HSE03 run on CuAlC2O6 in #148, -0.75% biaxial strain in the (0001) plane finished: calculated electronic band gap = 3.12 eV
SCAN run on Mo4SeTe7 in Pm, -0.8% biaxial strain in the (001) plane finished: calculated electronic band gap = 0.80 eV